With PBE0-D3(BJ)//ωB97X-D3(BJ), we obtain for the gas-phase dissociative electron attachment e⁻ + Pt(CO)2(SMe2) → Pt(CO)2⁻ + Me2S (remark: not checked against measurements) an Eth (thermochemical, 0 K) of -0.22 eV.
With r²SCAN, we obtain for F on O's site in amorphous In-Ga oxide (In:Ga = 3:1) (at an O site originally bonded to Ga at 1.82 Å, In at 2.23 Å, In at 2.24 Å, Fermi level at the conduction band minimum, against ½F2 and ½O2) (remark: a learned potential made the glass; not checked against measurements; one site in one model) a ΔEf (charge +1) of -1.17 eV.
Calculations on a H–vacancy defect pair (H_i–v_Al) in AlN (charge 0, spin 1, about Cs symmetry, nucleus: Al with 4 N at 1.83 to 1.92 Å, 3.15 Å from the atom with the most spin, mean of 2 alike) with PBEsol on HSE06 geometries yield a ²⁷Al CQ of -5.51 MHz and a Voronoi atomic spin population ρ of 0.001 electrons.
With B2GP-PLYP-D3(BJ)//ωB97X-D3(BJ), we obtain for the electron-induced heterolytic cleavage TaF2 → TaF⁺ + F⁻ in the gas phase (remark: not checked against measurements; a ground state's spin is unsure) an Eth (thermochemical, 0 K) of 10.83 eV.
Calculations on wurtzite GaN with 50% Sc on the cation sublattice ((0001) film, εxx = εyy = +1%, single SQS cell (Ga24Sc24N48), lowest unconstrained switching pathway found, 48 f.u. switched) with LDA (remark: not checked against measurements) yield a ferroelectric switching energy barrier of 46.6 meV per formula unit.
Calculations on [SnF4]²⁻(aq) (seesaw, S = 0) with B3LYP-D4/C-PCM with no outer waters yield a shortest Sn–F bond length of 2.103 Å and a longest Sn–F bond distance of 2.259 Å.
With PW6B95-D3(BJ)//ωB97X-D3(BJ), we obtain for the gas-phase ligand substitution of ScBr3 with SiH3N(CH3)2, giving Sc(N(CH3)2)Br2 and releasing SiH3Br (remark: not checked against measurements) an enthalpy change of the reaction at 298 K of 39.2 kJ mol⁻¹.
With ωB97M-V/SMD//B3LYP-D4 with 12 explicit outer waters, we obtain for the aqueous equilibrium [Ga(H2O)6]³⁺ + C2H4O7P2⁴⁻ ⇌ [Ga(C2H5O7P2)(OH)(H2O)2]⁻ + 3 H2O (ligand, in any protonation state: 1-hydroxyethane-1,1-diphosphonate) (remark: this method missed its lab check; the method's mean absolute error on like measurements is 1.8 log units) a common logarithm of the equilibrium binding constant at 25 °C of 15.7 and a standard molar Gibbs energy of reaction at 25 °C of -89.3 kJ mol⁻¹.
With ωB97M-V/C-PCM//B3LYP-D4, we obtain for Si–Si bond breaking by HF attack on Si(SiH3)2F-SiH3 in water (cluster model for Si) (extra explicit waters: 3, etchant: 1 M, mechanism: associative) (remark: this method missed its lab check) a Gibbs energy change ΔG for forming the prereaction complex from the separated reactants at 25 °C of 30.1 kJ mol⁻¹, a Gibbs energy of the addition intermediate at 25 °C measured from the isolated reactants of 51.3 kJ mol⁻¹ and a ΔG of the product complex vs. separated reactants (25 °C) of -75.3 kJ mol⁻¹.
With r²SCAN, we obtain for S substituting for Si at the coincidence interface of Si-terminated CoSi2(111) with Ti(0001) (substituting on the most open Si site, one solute atom per 0.86 nm², matched at 7:12 surface cells, rotated by 10.9°, Ti strained by -2.2% and -2.2%) (remark: not checked against measurements; an idealized interface, with no sites tried inside the Ti; the partner has distorted; the host has moments that may be an artifact; the interface was relaxed in a higher electronic state) a segregation energy relative to a substitutional site in bulk CoSi2 (negative = favorable segregation) of 0.34 eV.
Calculations on an Al atom (bonded to 4 O at 1.70 to 1.93 Å; 2.6 Å from the defect's centre; 3.0 Å into the amorphous Al2O3 from the interface) at an O vacancy (charge +2; 0.6 Å into the amorphous Al2O3 from the interface) in a stack of amorphous SiO2 with an amorphous Al2O3 overlayer with PBEsol ΔSCF on HSE06 geometries (remark: atoms' shifts narrowly missed their lab check; one small model of the interface; the frozen core made Al's shifts 12% off in test molecules) yield an Al 2p core-level shift relative to the same atom in the defect-free structure of 1.96 eV, an Al 2p core-level shift in the initial-state approximation, with respect to the same atom in the absence of the defect of 2.00 eV and a ΔEB^final(Al 2p), screening term only, vs. the same atom without the defect of -0.04 eV.
With r2SCAN+rVV10//rev-vdW-DF2, we obtain for breakdown of Co(CH2CHCH2)(CO)2 already adsorbed on Co/Si-terminated CoSi(100) into Co(CO)2* and CH2CHCH2* (remark: this method puts whole depositions too far uphill; the slab's lower magnetic state isn't used) a ΔEr (each adsorbed species calculated separately) of -0.34 eV.
Calculations on the reaction Ti* + F* + HCl(g) → TiCl* + HF(g) at a top Ti atom (originally bonded to 4 O and 2 F) on fluorinated anatase TiO2(101), with 10.3 F per nm² (cell area 1.16 nm²) with rev-vdW-DF2//r2SCAN+rVV10 (remark: not checked against measurements) yield a reaction energy of the ligand's uptake of 0.18 eV.
Calculations on the (100) 180° domain wall in orthorhombic Pca21 HfO2 (tetragonal pattern kept, polar layers shifted by half a cell, -3% biaxial strain perpendicular to the polar axis) with HSE06 on r2SCAN+rVV10 geometries (remark: not checked against measurements) yield a domain wall energy per unit area of 568.3 mJ/m².
Calculations on a phosphorus–gallium divacancy (v_P–v_Ga) in GaP (charge -3, spin 1/2, about Cs symmetry, nucleus: Ga with 4 P at 2.35 to 2.37 Å, 3.98 Å from the atom with the most spin) with PBEsol on HSE06 geometries (remark: the isotropic part lacks core polarization) yield an isotropic hf interaction constant a of ⁶⁹Ga of 137 MHz and an axial hyperfine coupling constant b of ⁶⁹Ga (with A∥ = a + 2b) of 5.00 MHz.
With harmonic transition-state theory on optB88-vdW//rev-vdW-DF2, we obtain for the reaction CCCC* → CCC* + C* on Si-terminated MnP-type RhSi(011) (axes b < a < c) (remark: the same calculation in rev-vdW-DF2 missed its lab check on barriers) a log10 of the forward rate coefficient in s⁻¹ at 200 °C of -10.7, a log10 of the forward rate coefficient in s⁻¹ at 300 °C of -6.7, a log10 of the forward rate coefficient in s⁻¹ at 400 °C of -3.9 and a log10(k_rev/s⁻¹) at 300 °C, per site at unit coverages of 5.7.